DFT (r2SCAN) predicts that the (110) facet of Sr₈BiAl₁₁O₂₄Se₂ (P4̄, no. 81) (remark: may be polar) has a surface energy of 1.13 J/m2.

DFT (r2SCAN) predicts that ZrTi₂S (P4₂/n, no. 86) has a magnetic moment of 0.00 μB/atom.

r2SCAN+rVV10 predicts that YMg₄Rh (Pmma, no. 51) has a density of 3.66 g/cm³, an energy above competing phases of 34 meV/atom, a cohesive energy of 3.19 eV/atom and a states at Fermi level of 0.59 per eV per atom.

r2SCANh predicts that GaTi7O16 (Immm) has a calculated band gap of 0.00 eV.

r2SCAN+U gives Lu₁₆Cu₁₅NiO₄₈ (P1̄, no. 2) a density of 8.78 g/cm³ and an energy above competing phases of 71 meV/atom.

hybrid DFT (HSE06) gives ZrNbO₄F (Cc, no. 9) a calculated least direct gap of 4.77 eV and a calculated band gap with spin-orbit coupling of 4.58 eV.

DFT (r2SCAN) predicts that the (10-2) surface of Pd5B (P21/c) has a surface energy of 1.68 J/m2.

DFT (r2SCAN) predicts that Zr₃AlC₄ (Pm3̄m, no. 221) has a shear modulus of 136 GPa and a Young's modulus of 336 GPa.

DFT (r2SCAN) gives the (100) facet of Sr₂Bi₂S₅ (Pnma, no. 62) a surface energy of 0.25 J/m2.

a search for hops corrected in HSE06 (with a learned potential, which alone relaxed some or all structures) predicts that ZnMnO3 (R-3) (ion: O, by: vacancy, directions: 3) has a migration barrier for O by vacancies in all three directions, by HSE06 of 2.26 eV.

rev-vdW-DF2 predicts that Al2GeS (I-42d) has a formation energy of -0.48 eV/atom.

HSE06 with spin-orbit coupling where it matters, over all directions predicts that sinoite (Si₂ON₂) has an electron effective mass of 0.48 m_e.

r2SCAN+rVV10 predicts that NdTe (Fm3̄m, no. 225) has a density of 7.09 g/cm³ and a states at Fermi level of 0.554 per eV per atom. Experiment gives it a density of 7.4 g/cm³ (cubic, theoretical density).

DFT (r2SCAN) gives L12 DyAl₃ a density of 5.33 g/cm³, an energy above competing phases of 16 meV/atom and a states at Fermi level of 0.27 per eV per atom. In the lab, DyAl3 (phase not stated) shows a density of 5.267 g/cm³ (X-ray density).

DFT (PBEsol) gives ZrRuSi (P6̄2m, no. 189) a formation energy of -0.98 eV/atom.

DFT (r2SCAN) gives the (10-11) surface of Nd2InTe (R-3m) a work function of 2.98 eV.

a learned potential, on slabs that it relaxed and DFT didn't gives NiSeO₄ (Cmcm, no. 63) a mean surface energy of the equilibrium shape, from slabs that a learned potential relaxed and DFT didn't of 0.77 J/m², a share of the equilibrium shape on its main form of face, from slabs that a learned potential relaxed and DFT didn't of 42 %, a flatness of the equilibrium shape, from slabs that a learned potential relaxed and DFT didn't of 1.35, an elongation of the equilibrium shape, from slabs that a learned potential relaxed and DFT didn't of 1.03 and a sphericity of the equilibrium shape, from slabs that a learned potential relaxed and DFT didn't of 0.91.

DFT (r2SCAN) predicts that Hf₄CoAg (F4̄3m, no. 216) has a calculated band gap of 0.00 eV.

r2SCAN+U predicts that Ni₈Co₃Ge(PO₄)₈ (P1, no. 1) has a volume of 11.1 Å³/atom.

DFT (r2SCAN) predicts that Zr₅SiSb₃ (P6₃/mcm, no. 193) has a formation energy of -0.89 eV/atom.

hybrid DFT (HSE06) predicts that hexagonal GeSb₄Te₇ has a calculated least direct gap of 0.59 eV and a calculated band gap with spin-orbit coupling of 0.15 eV. As measured, GeSb4Te7 (amorphous) has an optical gap of 0.5 eV (film, optical transmission).

r2SCAN+rVV10 gives the (101) facet of defect chalcopyrite ZnGa₂Te₄ (I4̄, no. 82) a surface energy of 0.50 J/m2.

r2SCAN+rVV10 predicts that Sc₃Ge₄ (Cmcm, no. 63) has a formation energy of -0.77 eV/atom.

r2SCAN+rVV10 gives Ag3ScCl6 (R-3) a magnetic moment of 0.00 μB/atom.

r2SCAN+rVV10 gives Sc₄GeN₃ (P6₃/mmc, no. 194) a formation energy of -1.90 eV/atom.

DFT (r2SCAN) predicts that PbMgF₆ (R3̄, no. 148) has a formation energy of -2.76 eV/atom.

DFT (r2SCAN) gives the (0001) surface of LuBiO2 (R-3m) a work function of 3.47 eV.

DFT (r2SCAN) predicts that Co₂Al₃ (I4/mmm, no. 139) (remark: the magnetic order is undecided) has a largest atomic moment of 0.85 μB, a magnetisation of 0.00 T, a size of the spin polarisation at Fermi level of 0.00 % and a lead of parallel spins over the best other order of 0.0 meV per magnetic atom.

r2SCAN+rVV10 predicts that CdAu₂SnTe₂Se₂ (C2, no. 5) has a hole mass in the heaviest direction of 1.59 mₑ, a holes' distance to the next band at their edge of 0.61 eV, a holes' least distance to the next band, among the states near their edge of 0.24 eV and a distance from the holes' edge to the other spin's of 0.00 eV.

DFT (r2SCAN) gives Co₄Ni₁₅Ge (P4/mmm, no. 123) a formation energy of -0.03 eV/atom.

DFT (r2SCAN) gives alpha-PbO2-type GeO₂ a binding energy of a hydrogen-like donor of 23.6 meV, an orbital radius of a hydrogen-like donor of 23.4 Å and a static permittivity that screens a point charge of 13.0.

DFT (r2SCAN) gives Mg₂Sc₃TiS₈ (R3̄m, no. 166) a shear modulus of 28 GPa and a Young's modulus of 76 GPa.